Computed values

| Formula | Symmetry | Theory | Heat of formation [eV/atom] |
|---|---|---|---|
| tetragonal Cu2Ga3 | P4/mmm, tetragonal | DFT-r2SCAN | -0.04 |
| orthorhombic FeTi5O12 | F222, orthorhombic | r2SCAN+U | -2.93 |